PET-OMat-S (machine-learned potential) gives Ni<sub>3</sub>Au<sub>2</sub>PdCo in No. 44 an energy of mixing from CoPd3Ni3 and CoAu3Ni3 in the Imm2 structure of 0.302 meV/atom.